Formula & Symmetry & System & Theory & Remark & Result \\
\hline
monoclinic HfO2 & P21/c & N on O's site next to Ti on Hf's site & HSE06 & - & metastable transition level above valence band (0/-1) 1.73 eV; metastable transition level below conduction band (0/-1) 3.96 eV \\
bixbyite Y2O3 & - & O-O pair (O(i)–O(i)) & HSE06 & - & metastable transition level above valence band (0/-1) 2.30 eV; metastable transition level below conduction band (0/-1) 3.36 eV; metastable transition level above valence band (-1/-2) 1.54 eV; metastable transition level below conduction band (-1/-2) 4.12 eV; metastable transition level above valence band (-2/-3) 3.29 eV; metastable transition level below conduction band (-2/-3) 2.37 eV \\
HfSiO4 & I41/amd & P on Si's site next to interstitial H & HSE06 & the host may rearrange around P_Si–H_i(-6); some electrons of P_Si–H_i(-6) may be the host's own; P_Si–H_i(-6) may not be converged & metastable transition level above valence band (-5/-6) 6.13 eV; metastable transition level below conduction band (-5/-6) 1.11 eV \\
low quartz (SiO2) & - & C-F pair (C(O)–F(i)) & r2SCAN & C_O–F_i(+3) can rearrange into a lower defect; C_O–F_i(+3) may not be converged; C_O–F_i can rearrange into a lower defect; the host may rearrange around C_O–F_i(+3) & metastable transition level above valence band (+3/+2) 0.89 eV \\
monoclinic ordered Hf0.5Zr0.5O2 & Pc, No. 7 & Al-Al pair (Al(Hf)–Al(Hf)), alloy with ordered site occupancy & HSE06 & the host may rearrange around Al_Hf–Al_Hf(0) & metastable transition level above valence band (0/-1) 2.03 eV; metastable transition level below conduction band (0/-1) 3.56 eV \\
anatase TiO2 & I41/amd, No. 141 & N substitutional on O (N(O)) & HSE06 & the host may rearrange around N_O(+7); N_O(+7) may not be converged & metastable transition level above valence band (+7/+6) 1.90 eV; metastable transition level below conduction band (+7/+6) 1.74 eV \\
baddeleyite (ZrO2) & - & C-Hf pair (C(O)–Hf(Zr)) & HSE06 & - & metastable transition level above valence band (+1/0) 3.04 eV; metastable transition level below conduction band (+1/0) 2.17 eV; metastable transition level above valence band (0/-1) 3.03 eV; metastable transition level below conduction band (0/-1) 2.18 eV; metastable transition level above valence band (-1/-2) 2.79 eV; metastable transition level below conduction band (-1/-2) 2.41 eV \\
rutile GeO2 & P42/mnm & As on Ge's site next to As on Ge's site & HSE06 & - & metastable transition level above valence band (+2/+1) 3.37 eV; metastable transition level below conduction band (+2/+1) 0.37 eV; metastable transition level above valence band (+1/0) 2.87 eV; metastable transition level below conduction band (+1/0) 0.87 eV \\
cubic BAs & F-43m, No. 216 & Si-H pair (Si(As)–H(i)) & r2SCAN & - & metastable transition level above valence band (-1/-2) 1.38 eV \\
monoclinic Ga2O3 & - & C-F pair (C(O)–F(O)) & HSE06 & - & metastable transition level above valence band (+2/+1) 1.66 eV; metastable transition level below conduction band (+2/+1) 2.52 eV; metastable transition level above valence band (+1/0) 3.21 eV; metastable transition level below conduction band (+1/0) 0.97 eV; metastable transition level above valence band (0/-1) 3.06 eV; metastable transition level below conduction band (0/-1) 1.12 eV \\
zinc-blende Si0.5Ge0.5 & F-43m, No. 216 & vacancy-F pair (V(Ge)–F(i)), alloy with ordered site occupancy & HSE06 & v_Ge–F_i(0) can rearrange into a lower defect; v_Ge–F_i can rearrange into a lower defect & metastable transition level above valence band (0/-1) 0.01 eV; metastable transition level below conduction band (0/-1) 1.09 eV \\
alpha-Al2O3 & - & Mg-Si pair (Mg(Al)–Si(Al)) & HSE06 & some electrons of Mg_Al–Si_Al(-4) may be the host's own & metastable transition level above valence band (-3/-4) 8.02 eV; metastable transition level below conduction band (-3/-4) 0.09 eV \\